Simulation summary

crystal; case; functional; remark; result
isolated neutral Cr–Rb atom pair; lowest electronic state found, head-on collision, by centre-of-mass energy; scalar-relativistic Hartree-Fock; not checked against measurements; "classical turning point at 1000 eV 0.572 Å; classical turning point at 3000 eV 0.3932 Å"
isolated neutral Rh–Hf atom pair; lowest electronic state found, head-on collision, by centre-of-mass energy; scalar-relativistic MP2; not checked against measurements; "classical turning point at 300 eV 0.933 Å; classical turning point at 1000 eV 0.712 Å"
isolated neutral Se–Re atom pair; lowest electronic state found, head-on collision, by centre-of-mass energy; scalar-relativistic Hartree-Fock; not checked against measurements; "classical turning point at 1000 eV 0.677 Å; classical turning point at 3000 eV 0.501 Å"
an isolated pair of neutral Pt atoms; lowest electronic state found, head-on collision, by centre-of-mass energy; scalar-relativistic CCSD(T); not checked against measurements; classical turning point at 300 eV 1.020 Å